r2SCAN, at 300 K with vibrations predicts that Rh4As3 [Pnma] has a r2SCAN volume at room temperature including vibrational effects of 15.63 Å³ per atom.

r2SCAN, at 300 K with vibrations gives WBeB [P63/mmc] a r2SCAN volume at room temperature including vibrational effects of 9.33 Å³ per atom.

r2SCAN, at 300 K with vibrations predicts that Y3CuTe5 [Cmcm] has a r2SCAN volume at room temperature including vibrational effects of 33.30 Å³ per atom.

r2SCAN, at 300 K with vibrations predicts that CoAlB3O7(OH) [Fmm2] has a r2SCAN volume at room temperature including vibrational effects of 7.16 Å³ per atom.